Simulation summary

Formula, Space group, System, Functional, Remark, Result
tetragonal CdPb4S5, I4/m, "(0 0 1) facet, 5.9 Å film", HSE06, -, ionization energy 5.1 eV
monoclinic AgFe2S3, P21/c, "(0 1 0) facet, 9.2 Å film", PBEsol, doubtful, mean nearest-neighbor separation 2.179 Å; z_max − z_min of the slab's atomic positions 9.383 Å; min. internuclear distance 2.083 Å
δ-SrSiO3, -, "Y_Sr (site 3 of 3), 1 in 6", optPBE-vdW, doubtful: it includes the strain energy of another functional's geometry, substitution energy 1.5 eV
triclinic Y6Si2AsTe3, P-1, "V_Y^{×} (next to 3 Si and 3 Te), 36-atom cell", r2SCAN+D3(BJ)+SOC, -, mean density of states in a window of roughly ±0.4 eV centred on EF 0.235 states/eV per atom
rhombohedral PtZnSr3O6, R-3c, "Cu_Zn, 1 in 4", PBEsol, -, M_tot per cell 1 Bohr magnetons; largest local spin magnetic moment μ_spin 0.548 Bohr magnetons
In4SbSe3, I4/mmm, "neutral Se vacancy (site 1 of 2), 32-atom cell, from the pure elements", PBEsol, -, formation enthalpy 1.8 eV
A15 IrCr3, -, "In_Ir, 1 in 8", rMS-RPBEl, -, substitution energy 2.0 eV
rhombohedral IrLa2Ca, R3m, -, PBEsol, -, mean density of states in a window of roughly ±0.4 eV centred on EF 1.029 states/eV per atom
orthorhombic Zn2Au3Pd7, Fmmm, "Ga_Zn, 1 in 6", PBEsol, -, mean density of states in a window of roughly ±0.4 eV centred on EF 0.714 states/eV per atom
monoclinic Ga7Cu2Sr3, C2/m, -, r²SCAN, -, mean density of states in a window of roughly ±0.4 eV centred on EF 0.358 states/eV per atom
Heusler AlCo2Zr, -, "(1 1 0) facet, 10.6 Å film", LDA, -, electron work function 4.3 eV
orthorhombic PtYbGe, Pnma, -, HSE06, -, mean density of states in a window of roughly ±0.4 eV centred on EF 0.483 states/eV per atom
tetragonal In2Ni6N, P4/mmm, "N_i^{×}, 36-atom cell, from the pure elements", PET-MAD-S 1.6 (machine-learned potential), -, formation enthalpy 2.3 eV
tetragonal AuRbS2, P4/mbm, -, LDA, -, cell volume per atom 24 Å3/atom
monoclinic Nb2VAlO8, Cm, -, r²SCAN, -, calculated density 4.421 g/cm^3; mean nearest-neighbor separation 1.879 Å; cell parameter a 12.37 Å; unit-cell parameter b 3.792 Å; lattice constant c 6.582 Å; angle β between the conventional lattice vectors a and c 107.7 deg
hexagonal AlGa2Y6, P-62m, "(10-10) facet, 20.2 Å film", r²SCAN, -, surface energy σ 1.0 J/m²
cubic FeMg3O4, Pm-3m, -, mBEEF, -, net magnetic moment μ 0.5 μB/atom
monoclinic Li4SeO5, C2/c, "Nb_Se, 1 in 4", SCAN, -, theoretical largest Eg near the Fermi energy 3.329 eV; theoretical energy separation between the highest filled and lowest empty states 0.000 eV
tetragonal V3B2, P4/mbm, "Li_V (12-fold site), 1 in 18", HSE06, doubtful: it includes the strain energy of another functional's geometry, substitution energy 2.6 eV
tetragonal RhRuCaAs2, I-4m2, -, PET-OMAD-S (machine-learned potential), doubtful: it relaxed to a cell whose proportions differ from the given one's by over 8%, C44 36.31 GPa; isotropic Poisson ratio (VRH) 0.288; longitudinal sound velocity vl (polycrystalline) 4.712 km/s; isotropic aggregate VS 2.573 km/s; Debye temperature derived from elastic moduli 328.0 K
triclinic HgCd4S4Se, P1, "Bi_S (site 4 of 4), 1 in 12", r²SCAN, -, substitution energy 2.5 eV
Sn2HgS3, I4/mmm, "(001) surface, 17.7 Å film", r2SCAN+SOC, -, electron work function 4.3 eV
monoclinic NiZr2Ge2, C2/m, -, r2SCAN+rVV10, -, cell volume per atom 17 Å3/atom
Sr4Al5Ga, Amm2, -, AM05, doubtful: it includes the strain energy of another functional's geometry, excess enthalpy over a mechanical mixture of Cmcm Sr2Ga3 and Cmcm Sr2Al3 3.465 meV/atom